Formula  Space group  Method  Net moment [μB per atom]
monoclinic PdAuF₅  C2/c  DFT (r2SCAN)  0.00
Pd(BF4)F  P4/n  DFT (r2SCAN)  0.00
monoclinic VGa₂Al₈  C2/m  DFT (r2SCAN)  0.00
orthorhombic CeNiAl₄  Cmcm  DFT (r2SCAN)  0.00
orthorhombic YMnSn₂  Pbam  DFT (r2SCAN)  0.94
trigonal V₅S₆  P3̄1c  DFT (r2SCAN)  0.18
tetragonal LaTiSi  P4/nmm  DFT (r2SCAN)  0.00
hexagonal Sc₃MnAl₃Ge₂  P6̄2m  DFT (r2SCAN)  0.00
orthorhombic Gd₃YAu₄  Pmm2  DFT (r2SCAN)  0.00
La3AgAl  C2/m  DFT (r2SCAN)  0.06
monoclinic RbTl₃Pa₂Se₆  C2/m  r2SCAN+rVV10  0.00
tetragonal CaNi₄Ir₂  I4/mmm  DFT (r2SCAN)  0.00